DFT results

At the r2SCAN level, Zr2TeSe2 in C2/c, monoclinic shows a Se 4p PDOS per atom integrated over occupied states of 4.5 and an occupied Se 4p band centre relative to E_F of -4.29 eV.